compound & space group & system & method & density of states within about 0.4 eV of the Fermi level [states/eV per atom] \\
\hline
V$_{5}$Al & C2/m, no. 12 & Ta$_{\mathrm{V}}$ (site 2 of 3), 1 in every 20 substituted & DFT (PBEsol) & 1.097 \\